Computed values

When Ir-site Ru (Ru(Ir)) in V₆IrAl [Pm3̄, cubic] (site fraction 1/4) is calculated with PBEsol, the density of electronic states g(E) within roughly 0.4 eV on either side of the Fermi level is 0.938 states/eV per atom.
When a neutral La-on-Ag antisite in La2AgSi [P21/m] (32-atom cell) is calculated with r²SCAN, the density of electronic states g(E) within roughly 0.4 eV on either side of the Fermi level is 0.885 states/eV per atom.
We ran LDA on BaSr₄InAl₅ [P6̄m2, hexagonal] and found that its density of electronic states g(E) within roughly 0.4 eV on either side of the Fermi level is 0.602 states/eV per atom.
We ran vdW-DF on Ni₂AlB₂ [P2/m, monoclinic] and found that its density of electronic states g(E) within roughly 0.4 eV on either side of the Fermi level is 0.266 states/eV per atom.
We ran PBEsol on Ta₂Mn₃Au [P6₃/mmc, hexagonal] and found that its density of electronic states g(E) within roughly 0.4 eV on either side of the Fermi level is 0.980 states/eV per atom.
When N substituting for O (next to 1 Ir and 1 W) in IrWO5 [Pm] (1 in 20) is calculated with optB88-vdW, the density of electronic states g(E) within roughly 0.4 eV on either side of the Fermi level is 0.255 states/eV per atom.
When Hf-site W (W(Hf)) in MgHfZrZn [P4mm, tetragonal] (site fraction 1/8) is calculated with r²SCAN+SOC, the density of electronic states g(E) within roughly 0.4 eV on either side of the Fermi level is 0.669 states/eV per atom.
We ran HSE06 on MgIrPtZn [F4̄3m, cubic] and found that its density of electronic states g(E) within roughly 0.4 eV on either side of the Fermi level is 0.232 states/eV per atom.
When Ca2Au3InAl4 [P-4m2] is calculated with HSE03, the density of electronic states g(E) within roughly 0.4 eV on either side of the Fermi level is 0.350 states/eV per atom.
We ran r²SCAN on a neutral Te vacancy defect (v(Te)) (next to 2 Sn, 1 Te and 1 Ti) in TiSn₃S₄Te₄ [C2/m, monoclinic] (cell size N_atoms = 36) and found that its density of electronic states g(E) within roughly 0.4 eV on either side of the Fermi level is 0.296 states/eV per atom.
We ran HSE06 on Ca-site W (W(Ca)) in ordered Sr₀.₇₅Ca₀.₂₅Zn [P4/mmm, tetragonal] (site fraction 1/4) and found that its density of electronic states g(E) within roughly 0.4 eV on either side of the Fermi level is 0.609 states/eV per atom.
When a neutral Ag antisite on the Au site (Ag(Au)) (site 3 of 4) in Au₉AgIn₂ [P4/mmm, tetragonal] (cell size N_atoms = 24) is calculated with LDA, the density of electronic states g(E) within roughly 0.4 eV on either side of the Fermi level is 0.311 states/eV per atom.
When Lu₆AsS₄ [Cmcm, orthorhombic] is calculated with r²SCAN, the density of electronic states g(E) within roughly 0.4 eV on either side of the Fermi level is 0.473 states/eV per atom.
We ran SOGGA on MgLi3 [Pm-3m] and found that its density of electronic states g(E) within roughly 0.4 eV on either side of the Fermi level is 0.431 states/eV per atom.
We ran HISS on Ga-site Sn (Sn(Ga)) in MnGaGe [P4/nmm, tetragonal] (site fraction 1/8) and found that its density of electronic states g(E) within roughly 0.4 eV on either side of the Fermi level is 0.272 states/eV per atom, its spin polarization P close to the Fermi level is -2.09 % and its largest atomic spin magnetic moment is 4.324 μ_B.
When a neutral Sr vacancy defect (v(Sr)) in SrNi₂Sb₂ [P4/nmm, tetragonal] (cell size N_atoms = 30) is calculated with LDA, the density of electronic states g(E) within roughly 0.4 eV on either side of the Fermi level is 0.625 states/eV per atom.
When Sb-site As (As(Sb)) (next to 4 Ga and 2 Sb) in ordered In₀.₄Ga₀.₆Sb [F222, orthorhombic] (site fraction 1/15) is calculated with PBEsol, the density of electronic states g(E) within roughly 0.4 eV on either side of the Fermi level is 0.410 states/eV per atom.
We ran optB88-vdW on Ni substituting for Cu in AgCu4Bi [F-43m] (1 in 16) and found that its density of electronic states g(E) within roughly 0.4 eV on either side of the Fermi level is 0.339 states/eV per atom.
We ran PBEsol on N-site B (B(N)) in TaMoN [Cm, monoclinic] (site fraction 1/12) and found that its density of electronic states g(E) within roughly 0.4 eV on either side of the Fermi level is 0.589 states/eV per atom.
When a neutral Te-on-In antisite in a sheet of InSb2Te4 (28-atom cell) is calculated with sX-LDA, the density of electronic states g(E) within roughly 0.4 eV on either side of the Fermi level is 0.331 states/eV per atom.
We ran r²SCAN on a neutral Al antisite on the Cu site (Al(Cu)) (next to 4 Al, 6 Cu and 2 Ni) in NiCu₅Al₂ [P4/mmm, tetragonal] (cell size N_atoms = 32) and found that its density of electronic states g(E) within roughly 0.4 eV on either side of the Fermi level is 0.323 states/eV per atom.
We ran HSE06 on a neutral Ta-on-Nb antisite in Ta2NbSb [P42/mmc] (32-atom cell) and found that its density of electronic states g(E) within roughly 0.4 eV on either side of the Fermi level is 0.370 states/eV per atom.
When Al-site Au (Au(Al)) in Ti₃AlC₂ [P6₃/mmc, hexagonal] (site fraction 1/8) is calculated with PBEsol, the density of electronic states g(E) within roughly 0.4 eV on either side of the Fermi level is 0.365 states/eV per atom.
When Ce₂NiGa₁₀ [I4/mmm, tetragonal] is calculated with r²SCAN (remark: doubtful: the cells may be in different spin or electronic states, so their differences needn't come from the stated change), the density of electronic states g(E) within roughly 0.4 eV on either side of the Fermi level is 0.663 states/eV per atom, the spin polarization P close to the Fermi level is 59.75 % and the largest atomic spin magnetic moment is 1.012 μ_B.
We ran HISS+SOC on TaMoRuCo2Rh3 [Pm] and found that its density of electronic states g(E) within roughly 0.4 eV on either side of the Fermi level is 0.396 states/eV per atom.
We ran optPBE-vdW on Mg substituting for Ti (next to 1 Al, 12 Fe and 3 Ti) in Ti3Fe8Al [P3m1] (1 in 9) (remark: doubtful) and found that its density of electronic states g(E) within roughly 0.4 eV on either side of the Fermi level is 0.981 states/eV per atom, its spin polarization P close to the Fermi level is 1.17 %, its total magnetic moment per cell is 34.22 μ_B and its largest atomic spin magnetic moment is 1.781 μ_B.
When Ga-site Sn (Sn(Ga)) in TlSe-type In₀.₅Ga₀.₅Se (site fraction 1/8) is calculated with PBEsol, the density of electronic states g(E) within roughly 0.4 eV on either side of the Fermi level is 0.100 states/eV per atom.
When Se-site S (S(Se)) in CuAl₂Se₄ [I4̄2m, tetragonal] (site fraction 1/20) is calculated with r²SCAN, the density of electronic states g(E) within roughly 0.4 eV on either side of the Fermi level is 0.511 states/eV per atom.
We ran PBEsol on a neutral native Eu interstitial (Euᵢ) in EuGaGe [P6₃/mmc, hexagonal] (cell size N_atoms = 36) (remark: doubtful) and found that its density of electronic states g(E) within roughly 0.4 eV on either side of the Fermi level is 2.089 states/eV per atom.
We ran TM on Al-site Sn (Sn(Al)) in Nb₂WAlC₂ [P6₃mc, hexagonal] (site fraction 1/8) and found that its density of electronic states g(E) within roughly 0.4 eV on either side of the Fermi level is 0.428 states/eV per atom.
When a neutral Pd vacancy (site 2 of 3) in Mg4NbPd5 [P4/mmm] (40-atom cell) is calculated with r²SCAN, the density of electronic states g(E) within roughly 0.4 eV on either side of the Fermi level is 0.417 states/eV per atom.
When a neutral Mg vacancy defect (v(Mg)) in MgSn₃ [I4/mmm, tetragonal] (cell size N_atoms = 32) is calculated with rev-vdW-DF2, the density of electronic states g(E) within roughly 0.4 eV on either side of the Fermi level is 0.530 states/eV per atom.